DFT results

- Mg$_{14}$CdZnO$_{16}$ in P4/mmm: Boltzmann equation in r²SCAN κ$_{L}$,max/κ$_{L}$,min at room temperature (r2SCAN, BTE) 1.02, lattice thermal conductivity along the least conductive direction at room temperature (BTE, r2SCAN) 15.60 W m⁻¹ K⁻¹, average relative linewidth ⟨Γ/ω⟩ at room temperature from the r2SCAN phonon Boltzmann equation 1.29 %, r2SCAN direction-averaged lattice thermal conductivity κ$_{L}$ at room temperature 15.7 W m⁻¹ K⁻¹